Computed values

DFT (LDA) run on ordered ZnSe0.75Te0.25 (R3m, rhombohedral) finished: minimum optical phonon frequency ω_min at the Γ point (imaginary modes negative) = 37.32 cm⁻¹
DFT-PBEsol run on Tl2HSBr (P2_1/m, monoclinic) finished: minimum optical phonon frequency ω_min at the Γ point (imaginary modes negative) = 25.46 cm⁻¹, ⟨ε_∞⟩ = 7.140, n_∞ (orientational average) = 2.672
DFT-r2SCAN run on ordered OsSi0.75Ge0.25 (R3, rhombohedral), in the V4Si3Ge lattice finished: minimum optical phonon frequency ω_min at the Γ point (imaginary modes negative) = 123.6 cm⁻¹
MACE-MPA-0 (machine-learned potential) run on intermetallic PtNi5 (P4/mmm, tetragonal) finished: minimum optical phonon frequency ω_min at the Γ point (imaginary modes negative) = 82.44 cm⁻¹
DFT-HSE06 run on Ca3N2 (calcium nitride) (P-3m1, trigonal), -2.4% (10-10) biaxial strain finished: minimum optical phonon frequency ω_min at the Γ point (imaginary modes negative) = 124.6 cm⁻¹
DFT-PBEsol run on AgHTe (P21/m) finished: minimum optical phonon frequency ω_min at the Γ point (imaginary modes negative) = 63.00 cm⁻¹
DFT (LDA) run on A-type Y2O3 (P-3m1, trigonal) finished: minimum optical phonon frequency ω_min at the Γ point (imaginary modes negative) = 147.3 cm⁻¹
DFT-PBEsol run on ordered Sc0.25Al0.75N (P3m1, trigonal), -0.5% (0001) biaxial strain finished: minimum optical phonon frequency ω_min at the Γ point (imaginary modes negative) = 115.8 cm⁻¹, κ_l,avg (300 K) = 91.81 W m-1 K-1, lattice thermal conductivity κ_⊥ (normal to c) at room temperature = 117.0 W m-1 K-1, c-axis phonon thermal conductivity κ_ph at room temperature = 41.38 W m-1 K-1, directionally averaged lattice thermal conductivity at room temperature without isotope scattering = 91.88 W m-1 K-1
PET-OMat-S (machine-learned potential) run on PdPtBr6 (R-3), on the lattice of NiPtBr6 finished: minimum optical phonon frequency ω_min at the Γ point (imaginary modes negative) = 48.43 cm⁻¹
DFT (LDA) run on ordered PbS0.5Se0.5 (I4_1/amd, tetragonal), external pressure of 1 GPa finished: minimum optical phonon frequency ω_min at the Γ point (imaginary modes negative) = 38.31 cm⁻¹
SevenNet-0 (machine-learned potential) run on Ti2Ru6B (titanium ruthenium boride) (Fm-3m, cubic) finished: minimum optical phonon frequency ω_min at the Γ point (imaginary modes negative) = 64.22 cm⁻¹
DFT (LDA) run on intermetallic AgMg3Zn2 (Amm2, orthorhombic) finished: minimum optical phonon frequency ω_min at the Γ point (imaginary modes negative) = 101.4 cm⁻¹
MACE-MPA-0 (machine-learned potential) run on intermetallic SrNiMnZn (R3m, rhombohedral) finished: minimum optical phonon frequency ω_min at the Γ point (imaginary modes negative) = 62.06 cm⁻¹
MACE-MPA-0 (machine-learned potential) run on intermetallic Mg4RhCu (I422, tetragonal) finished: minimum optical phonon frequency ω_min at the Γ point (imaginary modes negative) = 97.78 cm⁻¹
DFT-PBEsol run on Co3Al2Ge2 (Immm), -1% biaxial strain in the (100) plane finished: minimum optical phonon frequency ω_min at the Γ point (imaginary modes negative) = 118.1 cm⁻¹
HSEsol run on LaZn2P2 (I4/mmm), on the lattice of LaCu2P2 finished: minimum optical phonon frequency ω_min at the Γ point (imaginary modes negative) = 114.4 cm⁻¹